Q: What does r2SCAN+D3(BJ) give for MgAl2SnO6 in #164 (4.5 GPa)?
A: The calculated direct gap Eg,dir is 0.575 eV.

Q: What does HSE give for Cu2ZnGa2S5 in Cm?
A: The calculated direct gap Eg,dir is 1.726 eV.